formula & space group & system & method & remark & result \\
\hline
Si/Ti-terminated C54-TiSi$_{2}$(131) with one Si atom 2.8 Å below the surface replaced by Ge & - & axes a < b < c & RPBE on rescaled rev-vdW-DF2 geometries & the same calculation in rev-vdW-DF2 missed its lab check on pure metals & Ge-for-Si substitution energy vs. solid germanium and silicon 0.39 eV; impurity segregation energy, E(this site) − E(same site type 4.6 Å deep) 0.06 eV \\
amorphous InGaZnO4 (cooled at 270 K/ps) & - & O atom (bonded to 1 In, 1 Ga and 2 Zn; 3.48 Å from the defect) at interstitial H (charge +1; as a hydroxyl; nearest metals Zn at 2.3 Å, In at 2.5 Å, Zn at 2.8 Å, In at 2.9 Å and Zn at 3.1 Å) & DFT-r2SCAN & not checked against measurements; a learned potential made the glass; without the cell's charged background, about 0.2 eV higher per unit of positive charge; with the core hole its sign may differ & O 1s binding energy shift without final-state effects, relative to the O average in the defect-free film 0.65 eV; defect-induced initial-state shift in the O 1s binding energy of the same atom 0.49 eV \\
gas-phase DEA reaction CFClI$_{2}$ + e⁻ → CFClI + I⁻ & - & - & PBE0-D3(BJ)//ωB97X-D3(BJ) & not checked against measurements & thermodynamic threshold energy at 0 K -1.22 eV \\
a shorted capacitor of tetragonal (P4mm) BaTiO3 (001) between Cr(001) electrodes & - & 16 cation planes thick, ending in TiO2 below and BaO above, bcc Cr strained to fit the film, single domain, polarized away from the top interface, reached by spontaneous reversal from the opposite polarity, at the interface that the polarization points toward & r2SCAN+rVV10 & not checked against measurements & number of contacts per unit area between film O and electrode Cr atoms 12.7 per nm²; minimum d(O–Cr) across the interface (film O, electrode Cr) 1.88 Å; interatomic distance averaged over O(film)···Cr(electrode) contacts 1.88 Å; number of contacts per unit area between film Ti and electrode Cr atoms 31.8 per nm²; minimum d(Ti–Cr) across the interface (film Ti, electrode Cr) 2.68 Å; interatomic distance averaged over Ti(film)···Cr(electrode) contacts 2.77 Å \\
isolated neutral Li–W atom pair & - & lowest electronic state found, head-on collision, by centre-of-mass energy & scalar-relativistic Hartree-Fock & not checked against measurements & distance of closest approach at 300 eV 0.535 Å; distance of closest approach at 1000 eV 0.349 Å; distance of closest approach at 3000 eV 0.219 Å \\
free-standing (100) slab of antipolar orthorhombic (Pbca) HfO$_{2}$ with 6 cation layers & - & indexed on a 10.0 × 5.2 × 5.0 Å cell, at +1.5% biaxial strain, bare & HSE06 on r2SCAN+rVV10 geometries & not checked against measurements; it may have no barrier to the lower form; only metastable; the k-mesh can miss a band edge & mean ionization potential (IP) of the top and bottom surfaces 8.16 eV; mean of the top- and bottom-surface EAs 2.88 eV; computed bandgap energy (counting any surface states) 5.28 eV \\
the gas-phase reaction W(OtBu)6 → W(OH)(OtBu)5 + Me2C=CH2 & - & - & ωB97M-V & not checked against measurements & one-step activation enthalpy at 298 K 195.5 kJ mol⁻¹; activation Gibbs energy ΔG‡ at 298 K and 1 bar for a single step 193 kJ mol⁻¹; activation Gibbs energy ΔG‡ at 500 K and 1 bar for a single step 193 kJ mol⁻¹; activation Gibbs energy ΔG‡ at 700 K and 1 bar for a single step 194 kJ mol⁻¹; ΔS^‡ for one step at 298 K, 1 bar 7 J/(mol K) \\
CpH on the Hf/N-terminated HfN(100) surface & - & - & optB88-vdW//rev-vdW-DF2 & the same calculation in rev-vdW-DF2 missed its lab check; the program warned about an electronic state & adsorption energy E$_{ads}$ (negative = bound) -1.93 eV; formation energy (reference species: CH$_{4}$(g), H$_{2}$(g)) 4.05 eV \\
gas-phase reaction SiCl3(CH2CH2CH3) + Si(NH2)(OSiH3)3 → SiCl2(NH2)(CH2CH2CH3) + SiCl(OSiH3)3 & - & second reactant: a molecular model of an amino group on oxide; surface modeled: silicon oxynitride & transition-state theory with Eckart tunneling on ωB97M-V//ωB97X-D3(BJ) & not checked against measurements; another path may be far faster & common logarithm of the limiting high-pressure reaction probability per collision at 100 °C -15.5; common logarithm of the limiting high-pressure reaction probability per collision at 200 °C -14.2; common logarithm of the limiting high-pressure reaction probability per collision at 300 °C -13.3; common logarithm of the limiting high-pressure reaction probability per collision at 400 °C -12.7 \\
GaAs (F-43m) with 6.25% of the Ga atoms replaced by Be (1.4×10²¹ cm⁻³) & - & periodic array of neutral dopants, at the undoped r2SCAN lattice, no spin-orbit coupling & DFT-r2SCAN & the same calculation in HSE06 missed its lab check & increase in the optical absorption threshold energy 0.708 eV; optical m* for p-type carriers 0.445 m_0; bare plasma energy 2.06 eV \\
amorphous In-Ga oxide (In:Ga = 3:1) & - & O atom (bonded to 3 In and 1 Ga; 3.91 Å from the defect) at an O vacancy (charge +2; the missing O was bonded to 4 In; nearest metals In at 2.3 Å, In at 2.3 Å, In at 2.5 Å, In at 3.0 Å and In at 3.2 Å) & LAK on r2SCAN geometries & such values missed their lab check; a learned potential made the glass; includes a lasting rearrangement of the glass & ¹⁷O quadrupolar coupling constant C_Q 2.22 MHz \\
SiH2(NHtBu)2 adsorbed on α-cristobalite SiO2(101) with 4.9 single silanols per nm² & - & coverage 0.61 per nm², intact & r2SCAN+rVV10 & - & deformation energy of the surface 0.27 eV; molecular deformation energy on adsorption 0.24 eV; E$_{int}$ between the deformed adsorbate and surface -1.64 eV; change in nonlocal dispersion energy on adsorption -0.49 eV \\
amorphous indium gallium zinc oxide with an atomic ratio of In:Ga:Zn = 1:3:2 & - & In atom (bonded to 4 O and 1 H; to 5 O without the defect; 1.76 Å from the defect) at an O vacancy holding one H (charge -1; as H on metal; the missing O was bonded to 2 In and 1 Ga; nearest metals Ga at 1.8 Å, In at 1.8 Å, In at 2.0 Å, Ga at 3.2 Å and Ga at 3.2 Å) & DFT-r2SCAN & such values missed their lab check, which had only other elements; a learned potential made the glass; it may ionize in a larger cell; metals trap two of the electrons, and in HSE06 such forms are almost never as stable as charge +1 & quadrupole coupling constant C_Q of ¹¹⁵In 241 MHz; electric field gradient asymmetry parameter 0.45 \\
the reaction NH3* + F* → NH2* + HF* on Mo(111) & - & - & optB88-vdW//rev-vdW-DF2 & the same calculation in rev-vdW-DF2 missed its lab check; a lower minimum lies just before the saddle & E$_{a}$ relative to separately adsorbed reactants 0.98 eV \\
single Rh adatom at a B-type step on Rh(111) with 50% Ag in the edge row, at every other site & - & - & DFT-PBEsol & the same calculation in r2SCAN+rVV10 missed its lab check on metal adatoms; the adatom is metastable, as it's lower once it enters or rearranges the surface; the added element's arrangement is assumed & adsorption energy at the step foot, relative to the free atom (negative = bound) -5.857 eV \\
hydroxylated m-ZrO$_{2}$($\bar{1}$11) with 4.5 bridging OH/nm² & - & reaction C4H12NOSi* + H* → C4H13NOSi at a full inhibitor layer of bis(dimethylamino)dimethylsilane (bound by SiMe2(NMe2)2 + H* → SiC4H12N* + C2H7N; 2.3 per nm²), 1.33 nm² cell & optB88-vdW//r2SCAN+rVV10 & r2SCAN+rVV10 missed its lab check on layers' densities and losses & E$_{a}$ 0.67 eV; heat of reaction at the DFT energy level (ΔE), to adsorbed products 0.66 eV; ΔE$_{r}$ (gaseous product desorbed) 2.50 eV; by-product desorption energy 1.83 eV \\
atomic Cl adsorbed on Ge(111), with one Cl on each top Ge atom & - & coverage 0.80 per nm² & r2SCAN+rVV10 & not checked against measurements; a self-trapped state could be lower; the gap nearly closes, so it's sensitive to the cell and method; a bond of the surface opens & adsorption energy (negative if bound) -0.99 eV; energy of adsorption from half an isolated Cl$_{2}$ molecule 0.32 eV \\
Si2N2O & Cmc21 & Cu on Si's site, charge -1, spin 1, about C1 symmetry, nucleus: Cu with 1 O at 1.82 Å and 3 N at 1.87 to 1.91 Å, part of the defect and with the most spin & PBEsol on HSE06 geometries & not checked against measurements & ⁶³Cu NQCC (eQV_zz/h) -49.8 MHz \\
diamond cubic Si & Fd-3m & N migration by the vacancy mechanism, path: the lowest for long-range travel, on Si's site, paired with a vacancy of Si, charge -1 & DFT-PBEsol & the same calculation in r2SCAN missed its lab check & ΔP$_{min}$, lowest principal value of the transition-state elastic dipole tensor less the orientational average of the ground-state one (P > 0 for expansion) -14.9 eV; middle principal value of the elastic dipole difference between the transition state and the orientational average of the ground state, positive for expansion 4.7 eV; max. principal value of the migration dipole tensor, transition state minus orientational average of the ground state (> 0 for expansion) 16.9 eV \\
the reaction CH3CHCH3* → CH3CCH3* + H* on Al-terminated Al3Ti(110) & - & - & harmonic transition-state theory on rev-vdW-DF2 & this method missed its lab check on barriers & log10 of the rate constant of the forward reaction in s⁻¹ at 200 °C -0.5; log10 of the rate constant of the forward reaction in s⁻¹ at 300 °C 1.8; log10 of the rate constant of the forward reaction in s⁻¹ at 400 °C 3.5; log10 of the reverse rate constant in s⁻¹ at 300 °C, per site at unit coverages 5.2 \\
amorphous Al$_{2}$O$_{3}$ with 7.2 × 10¹⁴ F atoms/cm² & - & reaction F* + SiMe3(NMe2) → NMe2* + SiMe3F (SiMe3(NMe2) = (dimethylamino)trimethylsilane), 1.11 nm² cell, gas at 10 Pa & transition-state theory on optB88-vdW//r2SCAN+rVV10 & not checked against measurements; one patch of a glass that a learned potential made; other bonds change too; the slab has a lower form & activation energy from the local Arrhenius slope for gaseous product desorption at 250 °C 0.99 eV; decadic logarithm of the rate constant for release of the gaseous product from the surface in s⁻¹ at 250 °C 7.1 \\
1L WSSe (Se-W-S, Se side down) on 1L MoSe$_{2}$ in the AbA BcB configuration & - & sites lettered from the bottom, anions in capitals, strained to a common lattice & optB86b-vdW & not checked against measurements & electrostatic potential difference (vacuum above minus vacuum below) -725.3 mV; interlayer shear phonon frequency with the layers treated as rigid 16.0 cm^-1; rigid-layer breathing mode frequency 27.6 cm^-1 \\
Al3Sc & Pm-3m & W on Al's site at the antiphase boundary on (111), with a shift of 1/2[1-10] & r2SCAN (VASP) & - & relaxation volume far from the fault 1.7 Å3 \\
a single Cl adatom on Ag(111) & - & - & r2SCAN+rVV10 & this method missed its lab check on barriers & E$_{d}$ (hopping, easiest direction) 0.076 eV \\